Simulation summary

SCAN+rVV10 predicts that AuCs5O2Te in P4/mmm (uniaxially strained by -0.75% along [001]) (remark: doubtful) has a hole conductivity effective mass (directional harmonic mean) of 1.904 m_e.